Task: estimate the HSE06 with spin–orbit coupling result for the interface of AlₓGa₁₋ₓAs (x = 0.125) with In₀.₀₆₂₅Al₀.₁₂₅Ga₀.₈₁₂₅As (substrate: GaAs(001)).
Answer: conduction-band edge of In₀.₀₆₂₅Al₀.₁₂₅Ga₀.₈₁₂₅As above that of Al₀.₁₂₅Ga₀.₈₇₅As -0.0447 eV, valence-band edge of Al₀.₁₂₅Ga₀.₈₇₅As above that of In₀.₀₆₂₅Al₀.₁₂₅Ga₀.₈₁₂₅As -0.0354 eV, theoretical energy gap of Al₀.₁₂₅Ga₀.₈₇₅As 1.44 eV and theoretical energy gap of In₀.₀₆₂₅Al₀.₁₂₅Ga₀.₈₁₂₅As 1.36 eV

Task: estimate the r2SCAN+rVV10 with HSE06 band edges result for SrPd₅(112̄1)/NdNbO₄(110) (remark: this method failed a lab check: a barrier's change between two metals on one substrate; 4f levels left out).
Answer: ΦBn 2.12 eV and ΦBp 3.06 eV

Q: What does r2SCAN+rVV10 give for NiMnSb(111) deposited on Ni(111)?
A: The ideal work of separation (W_sep) is 3.57 J m⁻², the shortest interatomic distance across the interface is 2.42 Å and the work function of NiMnSb minus that of Ni is -1.62 eV.

Task: estimate the r2SCAN+rVV10 result for Cu₃TaS₄(110) deposited on CdTe(110).
Answer: ideal work of separation (W_sep) 0.501 J m⁻², shortest interatomic distance across the interface 2.48 Å and interfacial dipole energy 0.421 eV

Q: What does r2SCAN+rVV10 give for Pt(111) deposited on Ag(111)?
A: The ideal work of separation (W_sep) is 3.06 J m⁻², the shortest interatomic distance across the interface is 2.65 Å and the work function of Pt minus that of Ag is 1.35 eV.

Task: estimate the r2SCAN+rVV10 with HSE06 band edges result for PbS(100)/MgO(100).
Answer: valence-band edge of PbS above that of MgO 1.74 eV and conduction-band edge of PbS above that of MgO -4.51 eV

Task: estimate the r2SCAN+rVV10 with HSE06 band edges result for Pnma Bi2S3(100) on I41/amd TiO2(112).
Answer: valence-band edge of Bi₂S₃ above that of TiO₂ 2.06 eV and conduction-band edge of Bi₂S₃ above that of TiO₂ 0.0947 eV

Q: What does r2SCAN+rVV10 with HSE06 band edges give for CaS(100)/LaSF(001), lattice match 2?
A: The valence-band edge of CaS above that of LaSF is 1.20 eV and the conduction-band edge of CaS above that of LaSF is 2.24 eV.

Q: What does r2SCAN+rVV10 give for AlInAs₂(112) [zincblende (110)] deposited on MoSe₂(0001)?
A: The ideal work of separation (W_sep) is 0.262 J m⁻², the shortest interatomic distance across the interface is 3.45 Å and the interfacial dipole energy is -0.0224 eV.

Q: What does r2SCAN+rVV10 with HSE06 band edges give for NbFeSb(110)/cubic HfO₂(110)?
A: The valence-band edge of NbFeSb above that of HfO₂ is 3.25 eV and the conduction-band edge of NbFeSb above that of HfO₂ is -0.928 eV.

Task: estimate the r2SCAN+rVV10 result for P-3m1 TiSe2(0001) on C2/c Nb2O5(001).
Answer: shortest interatomic distance across the interface 2.94 Å and interfacial dipole energy -0.0849 eV

Task: estimate the r2SCAN+rVV10 result for Fm-3m NdSb(100) on Fddd TiSi2(111).
Answer: ideal work of separation (W_sep) 1.01 J m⁻², shortest interatomic distance across the interface 2.61 Å and work function of NdSb minus that of TiSi₂ -0.585 eV

Task: estimate the r2SCAN+rVV10 result for CoSi₂(110) deposited on hexagonal MoTe₂(0001).
Answer: shortest interatomic distance across the interface 2.51 Å and interfacial dipole energy 0.700 eV

Task: estimate the r2SCAN+rVV10 with HSE06 band edges result for Cu(111)/Si₂N₂O(010), lattice match 2 (remark: this method failed a lab check: a barrier's change between two metals on one substrate).
Answer: ΦBn 4.10 eV and ΦBp 2.55 eV

Task: estimate the r2SCAN+rVV10 result for BaNiO₃(112̄0) deposited on SrS(100).
Answer: ideal work of separation (W_sep) 0.785 J m⁻², shortest interatomic distance across the interface 2.52 Å and interfacial dipole energy 0.0909 eV

Task: estimate the r2SCAN+rVV10 result for P21/c CaTiSiO5(100) on F-43m InP(111)B.
Answer: ideal work of separation (W_sep) 0.579 J m⁻², shortest interatomic distance across the interface 2.10 Å and interfacial dipole energy -0.859 eV